Ba2Fe2Rh2BiAs3 (C2); LDA; average DOS within approximately ±0.2 eV of the Fermi level: 0.627 states/eV per atom
V2MoCr (Fm-3m), under uniaxial strain of +1.5% in the [110] direction, other dimensions fixed; r2SCAN; average DOS within approximately ±0.2 eV of the Fermi level: 0.867 states/eV per atom; mean carrier speed at the Fermi energy: 4.970 10⁵ m/s